DFT results

Q: What does r2SCAN+rVV10 give for the cubic C(111)/cubic TiC(100) interface (remark: this method missed its lab check)?
A: The total (electronic + ionic) out-of-plane dielectric constant of the film is 5.88.

Q: What does r2SCAN+rVV10 give for the orthorhombic Si2CN4(100)/hexagonal Co(10-11) interface, which rearranged (remark: this method missed its lab check)?
A: The total (electronic + ionic) out-of-plane dielectric constant of the film is 5.12.